{"compound": "V_O with NH added, near the amorphous Al2O3/amorphous InGaZnO4 interface", "system": "in the amorphous InGaZnO4, 2.4 Å away from interface 1", "method": "HSE06 hybrid DFT", "remark": "one site in one model; a nearby site is lower; a lower state of another sort isn't counted; a lower structure may be missing; not checked against measurements", "reaction energy of passivation referenced to N2 and H2 molecules (exothermic < 0), Fermi level at amorphous InGaZnO4 mid-gap [eV]": 1.15, "energy of the passivation reaction with NH3 that releases H2 (negative = exothermic), E_F at midgap of amorphous InGaZnO4 [eV]": 2.26}